DFT results

Calculations on a Pd-for-Si substitution (Pd_Si) in β-N₄Si₃ (charge q = -2, electron spin 1, symmetry ≈ Cs) with DD-PBE0 on HSE06 geometries yield a summed spin population Σρ(N) of 0.66 electrons, a summed spin population Σρ(Pd) of 1.26 electrons and a summed spin population Σρ(Si) of 0.08 electrons.